Task: estimate the DFT (r2SCAN) result for Cs6Ni3Sb2P4 (space group Cmcm, #63).
Answer: shear modulus 9 GPa and elastic modulus (E) 24 GPa

Task: estimate the DFT (r2SCAN) result for Sc7Ti4N12 (space group P-1, #2).
Answer: shear modulus 157 GPa and elastic modulus (E) 376 GPa